DFT results

Within PBEsol on rescaled r2SCAN geometries, (001) cleavage with Re replacing Mo atoms at the fracture plane in molybdenum disilicide (MoSi2) (space group I4/mmm) (C11b-type structure, Re coverage 2.44 nm⁻² (1 per 4 in-plane primitive cells), neutral supercell, cut across a 1.33 Å interplanar gap, both faces Si-terminated) (remark: not checked against measurements) is found to have a change in relaxed cleavage energy per rhenium atom (energy of segregation from the crystal to the cleaved surface, negative means embrittlement) of -0.17 eV, a relative shift of the relaxed separation work from the pure-crystal value of -1.3 % and a relaxed W_sep (total for the two surfaces) of 5.21 J/m2.
Within r2SCAN on r2SCAN+rVV10 geometries, a Mo atom (bonded to 6 C) of intact adsorbed Mo(CO)6 on bare anatase TiO2(101) (coverage 0.86 per nm²) is found to have a ground-state Bader charge of Mo of 1.40 e, a QTAIM charge of Mo in the presence of the core hole, including the hole's charge of 1.12 e and a Bader electron gain ΔN of the adsorbate in response to core ionization (overestimates the transferred charge) of 0.07.
Within HSE06 on r2SCAN geometries, a Zn atom (bonded to 4 O at 1.90 to 2.10 Å) in amorphous phase of In-Ga-Zn-O with 1:3:6 cation stoichiometry (quenched structure 8, no defects) (remark: such values missed their lab check; a learned potential made the glass) is found to have a ⁶⁷Zn quadrupolar coupling constant C_Q of -20.8 MHz.
Within r2SCAN+rVV10 on rescaled rev-vdW-DF2 geometries, outward diffusion of B at the Co/Si-terminated CoSi(100) surface (1.3 B atoms/nm², from its most stable site 2.15 to 4.3 Å deep to that up to 2.15 Å deep) (remark: not checked against measurements; the slab may have a lower magnetic state; metastable, as a structure with a displaced host atom lies lower; the saddle leads to a state with a displaced host atom; not the effective barrier, as the route passes a lower minimum that would trap the atom) is found to have an E_TS − E_IS without zero-point energy of 0.11 eV.
Within r2SCAN meta-GGA, the magnesium–sulfur complex (Mg_Ga–S_P) in gallium phosphide (GaP) (lowest-energy structure taken separately for each charge) (remark: not checked against measurements) is found to have an algebraically smallest eigenvalue of P_ij, the elastic dipole tensor, in the 0 charge state (positive if the crystal expands) of 3.3 eV, a P_2 (q = 0), elastic dipole tensor eigenvalue with P_1 ≤ P_2 ≤ P_3 (positive for expansion) of 4.2 eV and a largest eigenvalue of the defect force-dipole tensor at charge 0 (positive when the defect expands the lattice) of 4.2 eV.
Within r2SCAN meta-GGA, niobium trialuminide (NbAl3) (space group I4/mmm) (D0₂₂ structure, equibiaxial tension in (110), normal direction relaxed) is found to have a ρv² of the softest acoustic branch as q → 0 (ε_biaxial = 8%) of 46.9 GPa and a ρv² of the softest acoustic branch as q → 0 (ε_biaxial = 12%) of 33.0 GPa.
Si-Ge bond oxidation in an aqueous medium with HO2⁻ as the oxidant (SiGe represented by a Si(GeH3)(OH)F-GeH3 cluster) (stepwise oxidation mechanism, 3 additional explicit waters, etchant concentration 1 mol/L) was studied in r2SCAN-D4/SMD//B3LYP-D4 (remark: this method missed its lab check; the change with temperature is unreliable; ωB97M-V's barriers for Ge and SiGe are far above those from measured etch rates), where its log10 of the Eyring rate constant per bond (s⁻¹) at 80 °C and 1 M etchant equals 6.7.
Within DD-PBE0 on r2SCAN geometries, an extra Mo atom in densified amorphous SiO2 (charge: 0, configurational average over supercells) (remark: not checked against measurements; the glass is a bond-switching model) is found to have a ΔE‡ for 10 Å migration from the lowest-energy site of 2.60 eV.
An O atom (bonded to 2 In and 1 Ga; 2.57 Å from the defect) at interstitial H (charge -1; as H on metal; nearest metals In at 1.9 Å, In at 2.0 Å, Zn at 2.7 Å, Ga at 2.9 Å and In at 3.4 Å) in amorphous In-Ga-Zn oxide (In:Ga:Zn = 3:1:1) was studied in LAK on r2SCAN geometries (remark: such values missed their lab check; a learned potential made the glass; usually not the lowest form at this charge; the sign means little, as η is near 1), where its ¹⁷O quadrupolar coupling constant C_Q equals -4.97 MHz.
The sulfur–vacancy complex (S_O–Vac_O) in monoclinic gallium oxide (on O bonded to 3 Ga at 1.91 Å on average and O bonded to 3 Ga at 1.91 Å on average, magnetization 0 μB per cell at charge +2 and 1 μB per cell at charge +1, not the lowest-energy form at charge +2) was studied in r2SCAN meta-GGA (remark: one charge is never the lowest (negative U); this method missed its lab check), where its (+1/+2) defect level above the top of the valence band equals 2.30 eV and its (+1/+2) defect level below the bottom of the conduction band equals 0.72 eV.
polar orthorhombic (Pca21) HfO2 with La on 6.25% of the cation sites and compensating vacancies on 1.56% of the O sites ((001) film at -3% biaxial strain, one quasi-random Hf30La2O63 cell, uniform polarization reversal with the polar and spacer layers swapping roles) was studied in DFT (PBEsol) (remark: not checked against measurements), where its transition-state energy for polarization switching, relative to the initial polar state equals 77.3 meV per formula unit, its ΔE(reversed − initial), same dopant site occupancy equals 43.9 meV per formula unit and its switched charge density along c divided by two (P_s) equals 58.9 μC/cm².
The reaction O-H* + RuCp2 → O-Ru(C5H5)* + CpH (first ligand exchange) on hydroxylated m-HfO2(-111), OH_t = 2.3 nm⁻² and OH_br = 2.3 nm⁻² (t = terminal, br = bridging) (surface supercell of 1.31 nm²) was studied in ωB97M-V//r2SCAN+rVV10 (remark: r2SCAN+rVV10 missed its lab check on barriers; the path ends above the lowest product, and the step's own rise may be far lower; the reference surface relaxed to a lower form), where its overall reaction barrier, maximum energy rise from any state to a subsequent state, including product desorption equals 3.10 eV.
Within r2SCAN+rVV10//rev-vdW-DF2, the reaction Al(CH3)2(Cp)* → Al(CH3)2* + (Cp)* on Al-terminated Ni2Al3(10-11) (remark: this method puts whole depositions too far uphill; an adsorbate's ring lies on the surface, and has nearly left its metal) is found to have a ΔE_rxn (species adsorbed separately) of -0.55 eV.
Within DFT (PBEsol), Zn diffusion along the Rh(111)/N-terminated TiN(111) coincidence interface (surface cell ratio 16:13, misorientation 13.9°, ε1 = -0.4% and ε2 = -0.4% in TiN) (remark: the same calculation in r2SCAN missed its lab check; an idealized interface) is found to have a relative stability of substitutional Zn (energy above the lowest-energy Zn state there) of 0.00 eV and an energy of the Zn–vacancy pair on the Rh lattice sites above the Zn ground-state configuration there of 0.71 eV.
Within rev-vdW-DF2, the reaction Ni(iPr-amd)* → Ni(CH3CH(CH2)NC(CH3)NCH(CH3)CH3)* + H* on Ni/Si-terminated NiSi(010) (axes b < a < c) (iPr-amd: N,N'-diisopropylacetamidinate) (remark: this method missed its lab check; the barrier may be too low, as DFT didn't follow the whole path) is found to have an E_a from the adsorbed reactant of 1.24 eV.
Within HSE06 hybrid DFT, an osmium-on-aluminum substitution (Os_Al) in sapphire (alumina) (charge +3, spin 1, about C1 symmetry, nucleus: O with 1 Os at 1.84 Å and 3 Al at 1.94 to 2.19 Å, 1.84 Å from the atom with the most spin) is found to have a p-projected spin magnetization within the atom's PAW sphere of 0.083 electrons.
A rhenium-on-zinc substitution (Re_Zn) in indium gallium zinc oxide (ZnInGaO4) (space group R3m) was studied in HSE06 hybrid DFT (remark: spin-orbit coupling matters here, and is left out; less sure for a partly filled d or f shell; a charge may not be stable; an unsure finite-size correction; the carriers may be the host's own; the host's gap may be too narrow), where its (+4/+5) defect level above the top of the valence band equals 0.14 eV.
A suspended (11-20)-oriented film, 0.2 nm in thickness, of Al3Cu2 (space group P-3m1) (1 monolayer) was studied in r2SCAN meta-GGA (remark: not checked against measurements), where its excess energy with respect to bulk at 0 K equals 1.068 eV atom⁻¹ and its excess energy per unit nominal surface area at 0 K equals 1.21 J/m2.
Within r2SCAN meta-GGA, a chromium-on-aluminum substitution (Cr_Al) in rhodium aluminide (RhAl) (space group Pm-3m) is found to have a net Bader charge of chromium of 0.89 e, a μ(Cr) of 3.18 μB, a relaxation volume of 1.7 Å^3, a nearest Cr–Rh separation of 2.62 Å and a nearest Cr–Al separation of 2.95 Å.
Within transition-state theory with Eckart tunneling on PW6B95-D3(BJ)//ωB97X-D3(BJ), the gas-phase reaction SiF3I + HI → SiF2I2 + HF (remark: the same calculation in ωB97M-V missed its lab check on rates) is found to have a log10 of the high-pressure-limit rate constant (cm³ molecule⁻¹ s⁻¹) at 100 °C of -37.3, a log10 of the high-pressure-limit rate constant (cm³ molecule⁻¹ s⁻¹) at 200 °C of -32.2, a log10 of the high-pressure-limit rate constant (cm³ molecule⁻¹ s⁻¹) at 300 °C of -28.9 and a log10 of the high-pressure-limit rate constant (cm³ molecule⁻¹ s⁻¹) at 400 °C of -26.5.
rock salt AlN with Li on 8.33% of the cation sites and P on 8.33% of the cation sites (stress-free, one quasi-random Al40Li4P4N48 cell) was studied in r2SCAN+rVV10 (remark: not checked against measurements), where its a-axis length equals 4.022 Å.
the gas-phase ligand exchange VOCl3 + Al(C2H5)3 → VO(C2H5)Cl2 + Al(C2H5)2Cl was studied in ωB97M-V//ωB97X-D3(BJ) (remark: not checked against measurements), where its ΔH_rxn at 298 K equals -80.6 kJ mol⁻¹, its reaction free energy ΔG at 100 °C and 1 bar equals -86.7 kJ mol⁻¹, its reaction free energy ΔG at 200 °C and 1 bar equals -88.5 kJ mol⁻¹, its reaction free energy ΔG at 300 °C and 1 bar equals -90.4 kJ mol⁻¹ and its reaction free energy ΔG at 400 °C and 1 bar equals -92.3 kJ mol⁻¹.
The band of the symmetric stretch of H bonded to Ru and Si (mixed with the antisymmetric stretch of H bonded to Ru and Si; one mode per cell) at the reacting site after the step Si-H* + Ru(EtCp)(dmpd) → Si-Ru(EtCp)* + Hdmpd (dmpd = 2,4-dimethylpentadienyl) on H-passivated Si(100)-2×1 surface made up of H–Si–Si–H dimers (simulation cell of 1.2 nm²) was studied in DFT (PBEsol) (remark: the product may have lower forms), where its ν̃_harm equals 1657 cm^-1.
a free-standing (112) film of 8 cation layers cut from tetragonal (P42/nmc) Hf0.5Zr0.5O2 (indexed on a 3.6 × 3.6 × 5.2 Å cell, Hf and Zr in alternate planes, with 1 × (O replaced by 2 Cl) on each face per 37 Å² cell) was studied in r2SCAN+rVV10 (remark: not checked against measurements; it may have no barrier to the lower form; only metastable), where its mean Bader charge of the cations in cation layer 1 from the higher-vacuum-level face equals 2.61 e, its mean Bader charge of the cations in cation layer 2 from the higher-vacuum-level face equals 2.66 e, its mean Bader charge of the cations in cation layer 3 from the higher-vacuum-level face equals 2.68 e, its mean Bader charge of the cations in cation layer 4 from the higher-vacuum-level face equals 2.68 e, its mean Bader charge of the cations in cation layer 5 from the higher-vacuum-level face equals 2.67 e and its mean Bader charge of the cations in cation layer 6 from the higher-vacuum-level face equals 2.68 e.
A Zn atom (bonded to 4 O at 1.94 to 2.14 Å) in amorphous phase of In-Ga-Zn-O with 1:3:2 cation stoichiometry (quenched structure 8, no defects) was studied in HSE06 on r2SCAN geometries (remark: such values missed their lab check; a learned potential made the glass), where its ⁶⁷Zn quadrupolar coupling constant C_Q equals 25.2 MHz.
The Ru_Mo-H_i pair in molybdenum (Mo) (space group Im-3m) (cell with 108 lattice sites, defect–defect distance 4.76 Å, 1 bridging host atom, H 4-fold coordinated to Mo) was studied in PBEsol on rescaled r2SCAN geometries (remark: not checked against measurements), where its E_bind (> 0 attractive, < 0 repulsive) equals 0.018 eV.
Within r2SCAN-D4/SMD//B3LYP-D4, the aqueous cleavage of the Si-Si bond of SiH2(SiH3)-SiH3 (a cluster model of silicon) by OH⁻ (2 further explicit waters, etchant at 1 mol/L, associative path) (remark: this method missed its lab check) is found to have a relative free energy of the product complex (PC) at 25 °C, with the sum of the isolated reactants set to zero of -69.1 kJ mol⁻¹.
Within r2SCAN ΔSCF on r2SCAN+rVV10 geometries, an O atom (in O2; bonded to O, and to Ge of the surface; one of 2 alike) of reacted O3 (split into O (on Ge) and O2 (on Ge)) on Ge(100)-(2×1) with one OH and one H coadsorbed on each dimer in a non-alternating arrangement along the row (areal coverage of 0.78 per square nanometer) (remark: other products may be lower; less sure, as electrons probably drifted into a level that the hole pulls down) is found to have an E_B(O 1s) (adsorbate-free surface E_vac = 0, calibrated to one experimental line) of 536.16 eV.
the sublimation 1/4 Tl4(OtBu)4(s) → TlC4H9O(g) (molecular crystal, space group P-43n, Z = 8 in the primitive cell) was studied in r2SCAN-D4//rev-vdW-DF2 (remark: the same calculation in rev-vdW-DF2 missed its lab check on differences between like compounds), where its sublimation energy excluding zero-point and thermal contributions equals 143.1 kJ mol⁻¹ and its latent heat of sublimation at 298 K, estimated by subtracting 2RT from the static energy equals 138.1 kJ mol⁻¹.
an O vacancy with 2 La in place of 2 Hf beside it near the interface of monoclinic HfO2(001) on amorphous SiO2 (0.2 Å into the monoclinic HfO2 from interface 1) was studied in r2SCAN meta-GGA (remark: one site in one model; the defect moves or rebonds away from this site; the same calculation in HSE06 missed its lab check), where its trap energy above the monoclinic HfO2 valence band, 0/-2 transition equals 3.79 eV.
a bilayer of GaSe-type Ga2SSe (S-Ga-Ga-Se from the bottom) on GaSe in AbbA AccA stacking (stacking sequence read from the bottom up, capital letters denote anions, lattice-matched by strain) was studied in optB86b-vdW (remark: not checked against measurements), where its potential step ΔV (upper minus lower vacuum) equals 281.5 mV.
Within RPBE//rev-vdW-DF2, the reaction Ir(CH2CHCH2)3* → Ir(CH2CHCH2)2(CH2CCH2)* + H* on Ir(211) precovered with 2.2 CH2CHCH2 per nm² (1.82 nm² cell) (remark: the reactant is unbound in this method, so this means little) is found to have an E_a from the adsorbed reactant of 0.94 eV.